Si(111):H (1 H per top Si) + 2.6 HF/nm², recoil ejection of Si2HF3 from the surface, single trajectory, recoil energy 15.97 eV, whole Si2HF3 group kicked along the outward surface normal, 2 Si–Si bonds to the surface, group's Si atom 2.96 Å below the topmost atom, 1.15 nm² cell, 0 K by r2SCAN molecular dynamics => restoring force on the Si2HF3 group at t = 10.3 fs 2.36 eV/Å, restoring force on the Si2HF3 group at t = 20.8 fs 3.29 eV/Å, restoring force on the Si2HF3 group at t = 31.3 fs 3.28 eV/Å, restoring force on the Si2HF3 group at t = 41.8 fs 3.24 eV/Å, restoring force on the Si2HF3 group at t = 55.3 fs 1.70 eV/Å, restoring force on the Si2HF3 group at t = 67.3 fs 1.57 eV/Å